Computed values

## surface reaction NH₃_ads → NH₂_ads + H_ads on Rh(111) with 9.9 × 10¹⁴ cm⁻² of preadsorbed CO, slab cell with a surface area of 1.01 nm²
rev-vdW-DF2 results
remark: this method missed its lab check on clean surfaces' barriers
E_a from the adsorbed reactant: 1.98 eV
E_a of the reverse step, with the products adsorbed apart as the reference: 0.87 eV
energy of the activated complex relative to the reactant in the gas phase: 0.44 eV
change in apparent activation energy relative to the clean surface, both measured from the gas phase: 0.21 eV